reaction Ru(acac)3* → Ru(acac)2* + acac* on Al-terminated RuAl(100) precovered with 2.5 CH3 per nm², 1.61 nm² cell, acac: acetylacetonate / rev-vdW-DF2 (remark: this method missed its lab check on clean surfaces' barriers; any barrier to entering the layer is left out; DFT didn't follow the whole path) / energy of the activated complex relative to the reactant in the gas phase -3.50 eV
elementary step CH$_{3}$CH$_{2}$OH* ⟶ CH$_{2}$CH$_{2}$OH* + H* on an Ir(111) surface precovered with hexafluoroacetylacetonate at 1.9 nm⁻², 1.61 nm² cell, hfac: hexafluoroacetylacetonate / rev-vdW-DF2 (remark: this method missed its lab check on clean surfaces' barriers; any barrier to entering the layer is left out) / energy of the activated complex relative to the reactant in the gas phase -0.41 eV
Rh(acac)3* → Rh(CH$_{3}$C(O)CHC(CH$_{2}$)O)(acac)2* + H* (acac = acetylacetonate) on Rh(211) with a preadsorbed H layer of 10.1 per nm², 1.78 nm² cell, acac: acetylacetonate / optB88-vdW//rev-vdW-DF2 (remark: the same calculation in rev-vdW-DF2 missed its lab check on clean surfaces' barriers; any barrier to entering the layer is left out) / energy of the activated complex relative to the reactant in the gas phase -1.47 eV
reaction Ni(CH2CHCH2)(Cp)* → Ni(CH2CCH2)(Cp)* + H* on Si-terminated NiSi2(111) precovered with 5.2 CH2CHCH2 per nm², 1.15 nm² cell / r2SCAN+rVV10//rev-vdW-DF2 (remark: the same calculation in rev-vdW-DF2 missed its lab check on clean surfaces' barriers; the layer has a lower arrangement that the search missed; the surface itself rearranges; counts from the reactant's rearranged layer; the top may be too high, as its layer is in a higher form than the reactant's; the search may have missed a lower arrangement of the layer) / energy of the activated complex relative to the reactant in the gas phase 1.83 eV
the reaction CH3CH2OH* → CH3CHOH* + H* on Ru(0001) precovered with 11.8 F per nm², 1.02 nm² cell / r2SCAN+rVV10//rev-vdW-DF2 (remark: the same calculation in rev-vdW-DF2 missed its lab check on clean surfaces' barriers; any barrier to entering the layer is left out) / energy of the activated complex relative to the reactant in the gas phase -0.04 eV
SiCl$_{4}$(ads) → SiCl$_{3}$(ads) + Cl(ads) on TaSi$_{2}$(10-12) (Si termination, Ta precoverage 17.7 nm⁻²), 1.53 nm² cell / RPBE//rev-vdW-DF2 (remark: the layer has a lower arrangement that the search missed; the surface itself rearranges; the path may rise further; only an estimate, as no saddle converged; further bonds break past the saddle) / energy of the activated complex relative to the reactant in the gas phase 0.26 eV
reaction SiH3N(CH3)2* → N(CH3)2* + SiH3* on Co/Si-terminated CoSi(100) precovered with 3.2 Me-amd per nm², 1.56 nm² cell, Me-amd: N,N'-dimethylacetamidinate / optB88-vdW//rev-vdW-DF2 (remark: the same calculation in rev-vdW-DF2 missed its lab check on clean surfaces' barriers; the layer has a lower arrangement that the search missed; only an estimate, as no saddle converged) / energy of the activated complex relative to the reactant in the gas phase 1.28 eV
reaction Al(CH3)2Cl* → Al(CH3)Cl* + CH3* on Al-terminated γ-TiAl(110) precovered with 8.8 Cl per nm², 1.37 nm² cell / rev-vdW-DF2 (remark: this method missed its lab check on clean surfaces' barriers; the layer has a lower arrangement that the search missed; the barrier may be far too high, as the path may not begin at the reactant's lowest pose; the saddle has no imaginary mode on a rigid slab; the surface itself rearranges; counts from the reactant's rearranged layer; the top may be too high, as its layer is in a higher form than the reactant's; the search may have missed a lower arrangement of the layer; may include a further rebuilding of the surface; the layer is metastable; the saddle is mainly another motion than the bond's breaking) / energy of the activated complex relative to the reactant in the gas phase 1.34 eV
reaction MoHCp(CO)3* → MoH(CO)3* + (Cp)* on Mo(110) precovered with 11.4 O per nm², 1.75 nm² cell / optB88-vdW//rev-vdW-DF2 (remark: the same calculation in rev-vdW-DF2 missed its lab check on clean surfaces' barriers; the layer has a lower arrangement that the search missed; the barrier may be far too high, as the path may not begin at the reactant's lowest pose; the layer rearranges into a higher form than its reference, and a lower one may exist; DFT didn't follow the whole path) / energy of the activated complex relative to the reactant in the gas phase 1.29 eV
reaction Co(tmeda)Cl2* → Co(tmeda)Cl* + Cl* on Si-terminated CoSi2(111) precovered with 6.1 Co per nm², 1.49 nm² cell, tmeda: tetramethylethylenediamine / r2SCAN+rVV10//rev-vdW-DF2 (remark: the same calculation in rev-vdW-DF2 missed its lab check on clean surfaces' barriers; the saddle has no imaginary mode on a rigid slab; the top lies below the separated reactants or products) / energy of the activated complex relative to the reactant in the gas phase -2.55 eV
the reaction Cu(hfac)(cod)* → Cu(cyclo[CH2CH2CHCHCH2CHCHCH])(hfac)* + H* on Al-terminated θ-CuAl2(001) precovered with 3.8 C2H5 per nm², 1.83 nm² cell, cod: 1,5-cyclooctadiene, hfac: hexafluoroacetylacetonate / r2SCAN+rVV10//rev-vdW-DF2 (remark: the same calculation in rev-vdW-DF2 missed its lab check on clean surfaces' barriers; the surface itself rearranges; the layer rearranges into a higher form than its reference, and a lower one may exist) / energy of the activated complex relative to the reactant in the gas phase -1.21 eV
reaction Ni(iPr-dad)2* → Ni(iPr-dad)* + iPr-dad* on Al/Ni-terminated NiAl(110) precovered with 0.6 iPr-dad per nm², 1.64 nm² cell, iPr-dad: 1,4-diisopropyl-1,4-diazabutadiene / r2SCAN+rVV10//rev-vdW-DF2 (remark: the same calculation in rev-vdW-DF2 missed its lab check on clean surfaces' barriers; the path may rise further; any barrier to entering the layer is left out; only an estimate, as no saddle converged) / energy of the activated complex relative to the reactant in the gas phase -0.48 eV